DFT results

Q: What does transition-state theory on RPBE//r²SCAN+rVV10 give for the etch step SF6(g) → 3 F (each on 1 Pt) + SF3 (near the surface, with no covalent bond to it), where the SF3 is held as a cation (SF6 breaking its S-F bond) on Pt(111) at zero adsorbate coverage (A = 1.07 nm² per surface cell) (remark: not checked against measurements; a structure isn't fully relaxed; its electronic state is in doubt)?
A: The log10 of the rate of crossing the barrier in s⁻¹ (from the gas at 1 Torr, per free site, 25 °C) is -17.9, the log10 of the rate of crossing the barrier in s⁻¹ (from the gas at 1 Torr, per free site, 250 °C) is -8.1 and the log10 of the rate of crossing the barrier in s⁻¹ (from the gas at 1 Torr, per free site, 600 °C) is -2.6.

Q: What does RPBE ΔSCF on r²SCAN+rVV10 geometries give for a C atom (in C2H6N; bonded to 3 H and N; one of 2 alike) of the adsorbed product of the step Hf(NMe2)4 → Hf(NMe2)3* + NMe2* on adsorbate-free Ir (111) facet (coverage 0.98 × 10¹⁴ cm⁻²) (remark: its lab check passed, but had no case like this; the product may have lower forms)?
A: The core-level C 1s binding energy (from the Fermi level, calibrated to one measured line) is 285.08 eV.

Task: estimate the PBE0-D3(BJ)//ωB97X-D3(BJ) result for the gas-phase dissociative ionization e⁻ + SrMe → Sr + CH3⁺ + 2 e⁻ (remark: not checked against measurements).
Answer: thermochemical threshold energy at 0 K 11.52 eV

Task: estimate the r²SCAN+rVV10 result for the band of the rock of NH2 bonded to Hf and Si (2 modes per cell) at the reacting site after the step N-H* + Hf(NEtMe)4 → N-Hf(NEtMe)3* + HNEtMe on α-cristobalite SiO2(101) with 4.9 NH2 per nm² (1.6 nm² cell) (remark: not checked against measurements; one of several forms of this termination; the product may have lower forms; less sure, as it couples to atoms that were held).
Answer: infrared intensity (per cell, field normal to the surface) 2.8 km/mol

Task: estimate the DD-r²SCAN result for a Ga_P center in zinc blende InP (F-43m, #216) (spin magnetic moments of 2 and 3 μB in charge states +2 and +1, respectively) (remark: one charge is never the lowest (negative U); the same atoms are lower as another defect; the spin is unsure; such barriers missed their lab check, and real ones can be far lower).
Answer: classical capture barrier from the configuration-coordinate curves (hole capture at charge +1) 0.08 eV

Task: estimate the rev-vdW-DF2//r²SCAN+rVV10 result for MoO2Cl2 on clean Si(100)-p(2×2) with buckled dimers (adsorbed without dissociation, 0.85/nm²) (remark: the same calculation in r2SCAN+rVV10 missed its lab check; at best metastable, as a reacted form is lower in r2SCAN+rVV10).
Answer: adsorption energy (negative if bound) -2.22 eV

Task: estimate the ωB97M-V/SMD//B3LYP-D4 result for the intermediate in the aqueous cleavage of the Si-O bond of Si(NHSiH3)2(OH)-OSiH3 (a cluster model of silicon oxynitride) by HF2⁻ (3 further explicit waters, etchant at 1 mol/L, associative path; at this point: adduct).
Answer: Si-O Wiberg bond order (bond to the leaving group) 0.51, intrinsic atomic orbital charge on the central Si 1.81 e, intrinsic atomic orbital charge on the leaving O -1.02 e and Si-F Wiberg bond order (new bond) 0.43

Q: What does HSE06 on r²SCAN geometries give for amorphous InGaZnO4 with one added Sr atom (q = +2, E_F = E_g/2 above the VBM, average of the lowest-energy sites of all cells) (remark: not checked against measurements; a learned potential made the glass)?
A: The solution energy (against a free Sr atom) is -7.53 eV.

Task: estimate the r²SCAN ΔSCF result for a Ga atom (with a share of the trapped electrons; neighbours O at 1.90, 1.91 and 1.98 Å; nearest metal Ga at 2.67 Å; 1.31 Å from the defect) at an O vacancy (charge 0; the missing O was bonded to 1 In and 2 Ga; nearest metals Ga at 1.3 Å, Ga at 1.7 Å, In at 2.5 Å, Ga at 3.1 Å and Ga at 3.4 Å) in a-In–Ga–Zn–O with cation ratio In:Ga:Zn = 1:4:1 (remark: not checked against measurements; a learned potential made the glass).
Answer: core-level Ga 2p binding-energy shift (relative to its element's mean in the defect-free film) -0.06 eV

Task: estimate the r²SCAN-D4//ωB97X-D3(BJ) result for the Cl⁻ + AlH2⁺ ion-pair channel of gas-phase AlH2Cl under electron impact (remark: not checked against measurements).
Answer: thermochemical threshold energy at 0 K 8.77 eV

Task: estimate the ωB97M-V//ωB97X-D3(BJ) result for the gas-phase dissociative electron attachment e⁻ + cyclopentanone → C5H7O⁻ (SMILES O=C1[CH]CCC1) + H (remark: not checked against measurements).
Answer: thermochemical threshold energy at 0 K 2.34 eV

Q: What does r²SCAN+rVV10 give for a free-standing (111) film of 5 cation layers cut from cubic P-43m ZrO2 (with 4 H2O taken up on each face per 45 Å² cell) (remark: not checked against measurements; the film left that phase as it relaxed, and what it became depends on the search; some molecules are loosely bound and turn easily; sensitive to the arrangement of H)?
A: The mean bond length of OH bound to 3 cations (at the face with the lower vacuum level) is 2.36 Å, the mean Bader charge of OH bound to 3 cations (at the face with the lower vacuum level) is -0.72 e, the mean bond length of H2O bound to 1 cation (at the face with the lower vacuum level) is 2.45 Å and the mean Bader charge of H2O bound to 1 cation (at the face with the lower vacuum level) is -0.02 e.